DFT results

compound & symmetry & system & functional & remark & result \\
\hline
tetragonal rutile VO$_2$ & - & - & OFR2 & - & density of states within about 0.4 eV of the Fermi energy 0.491 states/eV per atom; spin polarization near the Fermi level 95.56 %; largest local magnetic moment (spin contribution) 1.068 μ_B \\
SnSi5CGe5 & Pmm2 & neutral C-on-Sn antisite, 48-atom cell & GFN1-xTB (tight binding) & - & density of states within about 0.4 eV of the Fermi energy 0.077 states/eV per atom \\
Al1 Cu1 Rh1 Ti1 & #216 & - & OFR2 & - & density of states within about 0.4 eV of the Fermi energy 0.676 states/eV per atom \\
TaMoSSe3 & P3m1 & Sb substituting for S (next to 3 Mo), 1 in 6 & r²SCAN & - & density of states within about 0.4 eV of the Fermi energy 0.470 states/eV per atom \\
Au3 Y4 Zn1 & #25 & neutral vacant Au site (site 2 of 3), simulation box of 32 atoms & SOGGA & - & density of states within about 0.4 eV of the Fermi energy 0.887 states/eV per atom \\
CaCu4In & F-43m & - & LDA & - & density of states within about 0.4 eV of the Fermi energy 0.420 states/eV per atom \\
6H-BaFeO$_3$ & #194 & - & AM05 & - & density of states within about 0.4 eV of the Fermi energy 0.241 states/eV per atom; spin polarization near the Fermi level -67.54 %; largest local magnetic moment (spin contribution) 3.549 μ_B \\
ZrSe3 & - & sheet & LDA & - & density of states within about 0.4 eV of the Fermi energy 0.160 states/eV per atom \\
A15 Nb$_3$Ir & - & substitutional Lu on the Nb site, on 1 of 24 sublattice sites & HSEsol & - & density of states within about 0.4 eV of the Fermi energy 0.450 states/eV per atom \\
Al1 Mg3 Pd4 & #229 & - & optB88-vdW & - & density of states within about 0.4 eV of the Fermi energy 0.374 states/eV per atom \\
Co1 Ni1 Si3 Ta1 & #160 & substitutional Au on the Co site, on 1 of 4 sublattice sites & SG4 & doubtful: the average over energy may be far from the value at the Fermi level itself, and can even change the other way & density of states within about 0.4 eV of the Fermi energy 0.364 states/eV per atom \\
ZrNi2Si2 & I4/mmm & Ta substituting for Zr, 1 in 5 & GGA-PBEsol & - & density of states within about 0.4 eV of the Fermi energy 0.600 states/eV per atom \\
IrRh & R-3m & neutral C interstitial, 32-atom cell & r²SCAN & - & density of states within about 0.4 eV of the Fermi energy 1.100 states/eV per atom \\
Ag9 La1 Zn3 & #2 & - & r²SCAN & - & density of states within about 0.4 eV of the Fermi energy 0.380 states/eV per atom \\
RuCo2Cu & P4/mmm & Ag substituting for Cu, 1 in 8 & r²SCAN & - & density of states within about 0.4 eV of the Fermi energy 0.571 states/eV per atom; spin polarization near the Fermi level -23.69 %; net spin magnetization integrated over the cell 45.11 μ_B; largest local magnetic moment (spin contribution) 2.051 μ_B \\
C4 Ti2 V1 W1 & #2 & substitutional Cr on the W site, on 1 of 4 sublattice sites & GGA-PBEsol & - & density of states within about 0.4 eV of the Fermi energy 0.386 states/eV per atom; spin polarization near the Fermi level -0.02 %; net spin magnetization integrated over the cell 0.566 μ_B; largest local magnetic moment (spin contribution) 0.583 μ_B \\
Cd2Sn2S3Te & P4mm & - & HSE & - & density of states within about 0.4 eV of the Fermi energy 0.079 states/eV per atom \\
Ti2PdSi2 & P4/mbm & neutral Si-on-Ti antisite, 30-atom cell & HSE12s & - & density of states within about 0.4 eV of the Fermi energy 0.407 states/eV per atom \\
Al5 Rh2 & #194 & substitutional Ga on the Al site (next to 6 Al and 6 Rh), on 1 of 20 sublattice sites & r²SCAN & - & density of states within about 0.4 eV of the Fermi energy 0.158 states/eV per atom \\
AlB2-type YB$_2$ & - & substitutional K on the Y site, on 1 of 8 sublattice sites & HISS & - & density of states within about 0.4 eV of the Fermi energy 0.213 states/eV per atom \\
Al2 As1 Ga2 N3 & #8 & neutral Al on the Ga site (site 4 of 4), simulation box of 32 atoms & r²SCAN & - & density of states within about 0.4 eV of the Fermi energy 0.040 states/eV per atom \\
Ca4 Ga3 Mg1 & #123 & - & r²SCAN+SOC & - & density of states within about 0.4 eV of the Fermi energy 0.434 states/eV per atom \\
Cu2Al5 & R-3m & neutral Al vacancy (next to 9 Al and 3 Cu), 49-atom cell & r²SCAN+rVV10 & - & density of states within about 0.4 eV of the Fermi energy 0.329 states/eV per atom \\
Ga3 Zr5 & #193 & substitutional Al on the Ga site, 8.33% Al-doped & r²SCAN & - & density of states within about 0.4 eV of the Fermi energy 0.877 states/eV per atom \\
ZrRhCuSi2 & I-4m2 & neutral Zr-on-Cu antisite, 25-atom cell & HISS & - & density of states within about 0.4 eV of the Fermi energy 0.226 states/eV per atom \\
Hf1 Pd1 Pt1 Sc1 & #216 & neutral vacant Pt site, simulation box of 32 atoms & MVS & - & density of states within about 0.4 eV of the Fermi energy 0.821 states/eV per atom \\
Mo2 Nb3 Ru1 & #65 & - & HISS & - & density of states within about 0.4 eV of the Fermi energy 0.423 states/eV per atom \\
A15 Mo$_3$Ge & #223 & substitutional Cu on the Ge site, on 1 of 8 sublattice sites & HISS & - & density of states within about 0.4 eV of the Fermi energy 0.371 states/eV per atom \\
Mn1 Nb1 Pt14 & #123 & substitutional Al on the Pt site (site 1 of 5), on 1 of 28 sublattice sites & GGA-PBEsol & - & density of states within about 0.4 eV of the Fermi energy 0.925 states/eV per atom; spin polarization near the Fermi level 7.12 %; largest local magnetic moment (spin contribution) 3.814 μ_B \\
Fe1 Ir1 Rh1 Sc1 & #216 & neutral Ir on the Sc site, simulation box of 32 atoms & r²SCAN & - & density of states within about 0.4 eV of the Fermi energy 0.501 states/eV per atom; spin polarization near the Fermi level -27.20 %; net spin magnetization integrated over the cell 36.07 μ_B; largest local magnetic moment (spin contribution) 3.464 μ_B \\
Ag3 In9 Ni2 Pd1 & #156 & - & r²SCAN+rVV10 & - & density of states within about 0.4 eV of the Fermi energy 0.281 states/eV per atom \\
Ru2Si & C2/m & neutral Ru-on-Si antisite, 36-atom cell & HSEsol & - & density of states within about 0.4 eV of the Fermi energy 0.505 states/eV per atom \\